Calculated properties

Calculations on half-Heusler ZrPdSn (ε_biax = +1.5% in the (111) plane) with DFT (r2SCAN) (remark: without LO-TO splitting) yield a highest Γ-point phonon frequency of 195 cm⁻¹.

Calculations on rhombohedral AlNi2Cu2 intermetallic in R-3m, #166 with EAM (force field) (remark: doubtful: it relaxed to a cell whose proportions differ from the given one's by over 8%) yield a Hill-averaged shear modulus GH of 39.41 GPa, an E_Hill of 103.5 GPa, a C11 of 163.1 GPa, a C12 of 67.30 GPa, a C13 of 48.92 GPa and a C33 of 173.3 GPa.